MgLaScO4 in I4mm was studied in DFT-r2SCAN, where its calculated minimum direct band gap equals 3.341 eV.
Experimentally, unstrained NaBr (NaCl structure, Fm-3m) has a band gap of 7.5 eV. Within DFT-r2SCAN, NaBr in Fm-3m (on the lattice of AgBr) is found to have a calculated minimum direct band gap of 5.303 eV.